Calculated properties

## reaction Co(Cp)* + H* → Co* + CpH* on Al/Co-terminated CoAl(110)
RPBE//rev-vdW-DF2 results
remark: may include the slab's own magnetism; the saddle is only one stage's, and another may be higher; the barrier may be too low, as DFT didn't follow the whole path; DFT didn't follow the whole path
energy barrier measured from the isolated adsorbed reactants: 2.18 eV

## amorphous InGaZnO4 surface at a coverage of 6.9 OH per nm², C atom (in C5H8InO3; bonded to O and 2 C; one of 2 alike) of the adsorbed product of the step O-In(acac)2* + H2O → O-In(OH)(acac)* + Hacac (earlier: In(acac)3 binds at O-H and loses acac as Hacac), θ = 0.86 nm⁻²
HSE06 ΔSCF on r2SCAN+rVV10 geometries results
remark: its lab check passed, but had no case like this; one small patch, and a learned potential made the glass; the surface is metastable, as it has a lower form; the product may have lower forms
C 1s XPS binding energy referred to the vacuum level of the surface before adsorption and calibrated to a single measured peak: 291.98 eV

## the gas-phase reaction Cu(NEtMe) → Cu(NHMe) + C2H4
transition-state theory on PBE0-D3(BJ) results
remark: not checked against measurements
decadic logarithm of k∞ in s⁻¹ at a temperature of 200 °C: -10.3
decadic logarithm of k∞ in s⁻¹ at a temperature of 300 °C: -6.2
decadic logarithm of k∞ in s⁻¹ at a temperature of 400 °C: -3.3

## interstitial H in amorphous In-Ga-Zn oxide (In:Ga:Zn = 4:2:3)
HSE06 (relaxed in HSE06) results
remark: a learned potential made the glass; not checked against measurements; some of its traps are shallow in r2SCAN, and may ionise in a larger cell
standard deviation over sites of the energy difference ΔE (hydroxyl adjacent to two trapped electrons minus hydride) at charge -1: 0.35 eV

## bare Ru(0001), reaction RuO4 → RuO3* + O* at a full inhibitor layer of ethanol (bound by EtOH → C2H5O* + ½ H2; 5.7 per nm²), less one molecule per cell,, 1.57 nm² cell
optB88-vdW//r2SCAN+rVV10 results
remark: not checked against measurements; an unconfirmed saddle; other bonds change too; the inhibitors move aside, over an unknown barrier
ΔE‡ relative to the separated reactants: -4.51 eV
inhibitor-induced shift in transition-state energy (inhibited minus uninhibited surface, each at its best site): 0.06 eV

## gas-phase reaction ScCp3 → ScCp2 + Cp
ωB97M-V//PBE0-D3(BJ) results
remark: not checked against measurements
bond dissociation energy at 298 K (as an enthalpy): 296.8 kJ mol⁻¹
ΔG (298 K, 1 bar): 227 kJ mol⁻¹
ΔG (500 K, 1 bar): 182 kJ mol⁻¹
ΔG (700 K, 1 bar): 139 kJ mol⁻¹

## SiH4/InP(110) adsorption system with a bare substrate, 0.68 intact molecules per nm²
RPA+rSE@PBEsol//r2SCAN+rVV10 results
remark: not checked against measurements
energy of adsorption, negative when adsorption is favorable: -0.31 eV

## V:HfO2, tetragonal P42/nmc, 12.5% cation-site substitution with 3.12% cation-site vacancies as charge compensation, fully relaxed, single Hf27V4O64 SQS
PBEsol results
remark: not checked against measurements; the tetragonal cell is distorted, and is tetragonal only on average
calculated band gap Eg (counting any defect levels): 2.03 eV

## rock-salt TiC, Si dopant on a C site (Si_C)
r2SCAN results
remark: not checked against measurements
elastic dipole P, with Pij = P δij (positive for expansion of the host): 18.0 eV

## RhSi [P213], isolated [111] wire in vacuum, 0.45 nm in diameter,, periodic Rh5Si5 cell of 10 atoms, current parallel to the wire, at 300 K
PBEsol on rescaled r2SCAN geometries results
remark: not checked against measurements; partly reconstructed from the ideal cut; very sensitive to the Fermi level
ballistic conductance G with a rigid -0.2 eV shift of the Fermi level: 0.154 G₀
ballistic conductance G with a rigid -0.1 eV shift of the Fermi level: 1.33 G₀
ballistic conductance G with a rigid +0.1 eV shift of the Fermi level: 1.92 G₀
ballistic conductance G with a rigid +0.2 eV shift of the Fermi level: 2.06 G₀

## SnF4(001), reaction Sn(NMe2)2* + 2 F* → Sn vacancy + SnF2(NMe2)2(g) at a top Sn atom (originally bonded to 6 F), 1.65 nm² cell
r2SCAN+rVV10 results
remark: not checked against measurements; a state may be metastable
E_des of the etch product: 4.93 eV

## La4C5Cl2 [C2/m], r2SCAN-relaxed structure, b < c < a
LAK results
resistivity scaling figure of merit ρλ (constant-λ approximation, from orientation-averaged σ): 28.6 ×10⁻¹⁶ Ω m²

## C migration (outward) at IrSi(011) (Si termination), axes b < a < c, 1.3 C atoms/nm², from its most stable site 2.15 to 4.3 Å deep to that up to 2.15 Å deep
r2SCAN+rVV10 + harmonic transition-state theory on rescaled rev-vdW-DF2 geometries and vibrations results
remark: not checked against measurements; a whole plane shifted sideways, so it may depend on the slab's size
log₁₀(k/s⁻¹) at 200 °C: -4.7
log₁₀(k/s⁻¹) at 300 °C: -1.6
log₁₀(k/s⁻¹) at 400 °C: 0.6

## lanthanum- and gadolinium-doped Pca2_1 Hf0.5Zr0.5O2 with the two dopants on 3.12% and 3.12% of the cation sites respectively and 1.56% of the O sites vacant for charge compensation, fully relaxed, single Hf15Zr15LaGdO63 SQS
r2SCAN results
orientationally averaged static dielectric constant, clamped cell: 24.2
static relative permittivity εr along the long axis a at constant strain: 21.2
b-axis static k value at fixed strain: 25.5
static relative permittivity εr along the polar c-axis at constant strain: 25.9

## bare anatase TiO2(101), ordered monolayer of the phosphonic acid C11H25O4P (R-PO(OH)2 → RPO3H* + H*, R = 11-hydroxyundecyl, H* on a surface anion), 5.17 molecules per nm², 2 per cell
r2SCAN+rVV10 on rev-vdW-DF2 geometries results
remark: not checked against measurements; protons moved, so the layer isn't quite the equation's product
average reaction energy per adsorbate (uncoated surface and gas as reference, negative = favourable): -3.08 eV

## two-atom system of uncharged Be and S in free space, lowest state found, impact parameter b = 0, vs. Ecm
scalar-relativistic ωB97M-V results
remark: not checked against measurements
minimum approach distance at an energy of 1 eV: 1.324 angstrom
minimum approach distance at an energy of 3 eV: 1.265 angstrom
minimum approach distance at an energy of 10 eV: 1.131 angstrom
minimum approach distance at an energy of 30 eV: 0.923 angstrom
minimum approach distance at an energy of 100 eV: 0.633 angstrom
minimum approach distance at an energy of 300 eV: 0.4328 angstrom

## HN(CH3)2 adsorbate on Ni(111)
detailed balance with unit sticking on rev-vdW-DF2 results
remark: this method missed its lab check on binding energies
log10(k_des/s⁻¹) at 200 °C: 5.3
log10(k_des/s⁻¹) at 300 °C: 7.3
log10(k_des/s⁻¹) at 400 °C: 8.6

## α-quartz SiO2 [P3221], As on Si's site next to a vacancy of O, net spin 1 μB at charge +2 and 0 μB at charge +1, in a metastable form at charge +2
HSE06 results
remark: from an extrapolated curve; such values missed their lab check
lattice relaxation energy in charge state +2, starting from the relaxed structure of charge state +1: 1.19 eV
Huang–Rhys factor on the q = +2 potential energy surface, starting from the q = +1 structure: 34

## a Si dangling bond (backed by two Si and one O) near the interface of HfO2/SiO2 on Si(001), 0.6 Å into the Si from interface 1, the upper (001) face of Si against SiO2, total charge 0, reaction: Si-H + HF → Si-F + H2
HSE06 + transition-state theory with a kT/h prefactor results
remark: one path at one site in one model; not checked against measurements
base-10 logarithm of the zero-point-corrected forward rate in s⁻¹ at 125 °C: 4.0
base-10 logarithm of the zero-point-corrected forward rate in s⁻¹ at 400 °C: 7.8
zero-point-corrected log10 of the reverse reaction rate in s⁻¹ at 125 °C: -21.4
zero-point-corrected log10 of the reverse reaction rate in s⁻¹ at 400 °C: -7.1

## F-covered amorphous HfO2 (6.7 F atoms/nm²), reaction HfH* + 3 F* → Hf vacancy + HfHF3(g) at a top Hf atom (originally bonded to 5 F and 1 O), 1.19 nm² surface cell
rev-vdW-DF2//r2SCAN+rVV10 results
remark: not checked against measurements; one patch of a glass that a learned potential made; the surface is metastable, as it has a lower form
E_des of the etch product: 3.49 eV

## the reaction H2O* + O* → 2 OH* on Mo(110) precovered with 10.7 O per nm², 1.12 nm² cell
rev-vdW-DF2 results
remark: this method missed its lab check on clean surfaces' barriers; the layer rearranges into a lower form than its reference; the layer has a lower arrangement that the search missed
energy barrier measured from the isolated adsorbed reactants: 0.41 eV

## *CH3CCH3 + *O → *CH3CCH2 + *OH on W(110)
rev-vdW-DF2 results
remark: not checked against measurements
surface reaction energy ΔE, each adsorbate in its own cell: 0.11 eV

## eta2-CuAl [C2/m]
r2SCAN results
remark: not checked against measurements
area fraction of open FS sheets: 72 %
contribution of closed hole sheets to the total Fermi surface area: 29 %

## graphite(0001), one impact of a neutral 30 eV Ar atom, incident along the normal, on a line that passes 0.70 Å from C at the top and 0.72 Å from C at the top, slab at 0 K, depths below the host's highest atom, negative above it
r2SCAN molecular dynamics results
remark: one trajectory, not a mean
Ek(slab) after 239.3 fs: 10.28 eV